First-principles data

Hf(MeCp)2Me(OMe) adsorbed on bare Ru(0001), coverage 0.63 per nm², intact by r2SCAN+rVV10 (remark: partly dissociated, with a bond stretched by over 18%; at best metastable, as a reacted form is lower in r2SCAN+rVV10) -> shortest interfacial Hf-Ru bond, adsorbate Hf to substrate Ru 2.67 Å, shortest interfacial O-Ru bond, adsorbate O to substrate Ru 2.17 Å, shortest interfacial H-Ru bond, adsorbate H to substrate Ru 1.86 Å, largest change in d(Hf–C) from the free to the adsorbed molecule 1.333 Å, largest change in d(C–H) from the free to the adsorbed molecule 0.078 Å